Computed values

Q: What does RPBE on rescaled r²SCAN geometries give for an isolated 1.24 nm thick (111) slab of Cu (Fm$\bar{3}$m, cubic) (6 atomic layers, with 9 O atoms/nm² adsorbed in an ordered layer on the top face) (remark: this method missed its lab check on elements' work functions)?
A: The work function Φ averaged over both faces is 5.52 eV.

Q: What does rev-vdW-DF2 give for an adlayer of atomic F on Mo(111) (1.2 nm² cell)?
A: The work function Φ at 0.8 nm⁻² is 4.62 eV, the average QTAIM (Bader) charge per adsorbate at 0.8 nm⁻² is -0.65 e, the work function Φ at 2.5 nm⁻² is 4.51 eV, the average QTAIM (Bader) charge per adsorbate at 2.5 nm⁻² is -0.72 e, the work function Φ at 5.8 nm⁻² is 5.23 eV and the average QTAIM (Bader) charge per adsorbate at 5.8 nm⁻² is -0.69 e.

Q: What does r²SCAN+rVV10 give for initially bare Ru(0001), after adsorbing 15.9 N per nm² (0.76 nm² cell) (remark: a rebuilt layer, which a real surface needn't reach; this method missed its lab check on level shifts)?
A: The work function (WF) is 5.64 eV and the change in work function from the unmodified surface is 0.56 eV.

Q: What does rev-vdW-DF2 give for atomic C adlayer on Rh(211) (1.07 nm² cell) (remark: the surface itself rearranges)?
A: The work function Φ at 5.6 nm⁻² is 5.21 eV, the average QTAIM (Bader) charge per adsorbate at 5.6 nm⁻² is -0.47 e, the work function Φ at 7.5 nm⁻² is 5.25 eV, the average QTAIM (Bader) charge per adsorbate at 7.5 nm⁻² is -0.47 e, the work function Φ at 9.4 nm⁻² is 5.34 eV and the average QTAIM (Bader) charge per adsorbate at 9.4 nm⁻² is -0.51 e.

Q: What does rev-vdW-DF2 give for an adlayer of SiCl on Si-terminated tetragonal MoSi2(112) (1.24 nm² cell)?
A: The work function Φ at 0.8 nm⁻² is 4.76 eV, the average QTAIM (Bader) charge per adsorbate at 0.8 nm⁻² is -0.15 e, the work function Φ at 9.7 nm⁻² is 5.54 eV and the average QTAIM (Bader) charge per adsorbate at 9.7 nm⁻² is -0.03 e.

Task: estimate the r²SCAN+rVV10 result for a full inhibitor layer of butanoic acid (bound by nPrCOOH → C4H7O* + O* + ½ H2) on pristine W(110) (1.48 nm² cell, 4.0 molecules per nm²) (remark: the first product reacted further).
Answer: surface work function 3.93 eV